Compound, System, Theory, Remark, "Adsorption energy of the intact molecule, negative when bound [eV]"
amorphous SiO2 surface bearing 4.1 OH groups per nm², "MoO2Cl2 adsorbed on a full inhibitor layer of (dimethylamino)dimethyl(3,3,3-trifluoropropyl)silane (bound by SiMe2(C2H4CF3)(NMe2) + H* → SiC5H10F3* + C2H7N; 2.1 per nm²), less one molecule per cell,, 1.45 nm² cell", r²SCAN+rVV10, not checked against measurements; one patch of a glass that a learned potential made; the slab has a lower form, -0.78
W(110) surface covered by half a monolayer of oxygen on triply coordinated sites in a (2×1) pattern, "HfCl4 adsorbed on a full inhibitor layer of aniline (bound by aniline → C6H6N* + ½ H2; 3.5 per nm²), 1.70 nm² cell", r²SCAN+rVV10, not checked against measurements, -0.45
"HfO2(-111) (monoclinic, hydroxylated, terminal OH 2.3/nm², bridging OH 2.3/nm²)", "HfCl4 adsorbed on a full inhibitor layer of butanethiol (bound by BuSH + OH* → C4H9S* + H2O; 3.8 per nm²), 1.31 nm² cell", r²SCAN+rVV10, not checked against measurements; it binds more strongly between the inhibitors, -1.07
bare ruthenium(0001), "(cyclopentadienyl)tris(dimethylamido)hafnium adsorbed on a full inhibitor layer of (dimethylamino)trimethylsilane (bound by SiMe3(NMe2) → SiC5H14N* + ½ H2; 1.9 per nm²), 1.57 nm² cell", rev-vdW-DF2//r²SCAN+rVV10, not checked against measurements, -0.65
clean TiN (100) facet, "tricarbonyl(cycloheptatriene)molybdenum adsorbed on a full inhibitor layer of pyridine (bound by pyridine → C5H4N* + ½ H2; 4.5 per nm²), 1.78 nm² cell", optB88-vdW//r²SCAN+rVV10, not checked against measurements; its electronic state is in doubt, -0.73
bare copper(111), "triethylaluminium adsorbed on a full inhibitor layer of butanethiol (bound by BuSH → C4H9S* + ½ H2; 6.1 per nm²), 1.48 nm² cell", optB88-vdW//r²SCAN+rVV10, not checked against measurements, -0.68